Computed values

When the uncharged aqueous species [Cd(C6H4O2)(H2O)3] (distorted square pyramidal, singlet, ligand bound by 2 phenolic O; ligand, in any protonation state: catecholate) is calculated with ωB97M-V/SMD//B3LYP-D4 with no outer waters, the Wiberg bond order from Cd to the ligand's phenolic O is 0.18 and the Cd–O(H2O) WBI is 0.10.